r2SCAN+rVV10 gives BaRuP (space group P4/nmm) a distance between the nearest ruthenium and phosphorus atoms of 2.33 Å and a distance between the nearest barium and phosphorus atoms of 3.32 Å.

DD-RSH-CAM predicts that a hydrogen interstitial defect in Zn3TeSe2 (space group Cc) has a (+/−) charge transition level above the VBM of 1.62 eV and a (+/−) charge transition level below the CBM of 1.19 eV.

r²SCAN predicts that the BaZnP2O7(100) surface (space group P-1) (O termination above O and BaZnO) has a change in distance of the outermost O atoms from the slab midplane on relaxation of -0.16 Å.

r2SCAN with HSE06 band edges predicts that a tungsten interstitial in ZnWN2 (space group P6_3/mmc) (remark: further charges may be stable) has a zero-phonon line for hole capture in charge state +1 of 0.55 eV, a lattice relaxation energy for hole capture by the +1 charge state of 0.16 eV, a mean energy of the phonons coupled to hole capture by a centre of charge +1 of 69 meV, a Huang–Rhys factor (lower bound) for hole capture in the +1 charge state of 2.2, a classical activation barrier to radiationless hole capture at a centre of charge +1 of 0.25 eV and an E_em (radiative h⁺ capture, initial charge +1) of 0.40 eV.